First-principles data

Formula  Case  Theory  Remark  Result
layer of F adatoms on the (111) surface of Pt  1.29 nm² of surface per periodic cell  rev-vdW-DF2  at best metastable in rev-vdW-DF2; may be far too high, as forms that rebuild the surface were set aside  Φ(θ = 19.4 nm⁻²) 9.12 eV; Bader net charge per adsorbed species (mean) at 19.4/nm² -0.41 e
an extra Y atom in organosilicate glass (SiCOH) with two methyl groups to three Si  charge +2, Fermi level at mid-gap, mean over cells' lowest sites  PBEsol on r2SCAN geometries  not checked against measurements; the glass is a bond-switching model  solution energy with bulk yttrium as the reference state 1.07 eV; solution energy relative to an isolated Y atom -3.55 eV
CH2C(CH2)NH on the Si-terminated (111) surface of CoSi2  -  rev-vdW-DF2  -  Bader net charge Q_ads -1.18 e; work function shift on adsorption at 1 adsorbate per 1.12 nm² -0.64 eV; wavenumber of the stiffest harmonic adsorbate mode 3345 cm⁻¹
the gas-phase ligand exchange TaBr5 + Zn(C2H5)2 → Ta(C2H5)Br4 + Zn(C2H5)Br  -  PW6B95-D3(BJ)//ωB97X-D3(BJ)  not checked against measurements  enthalpy of reaction at 298 K -55.8 kJ mol⁻¹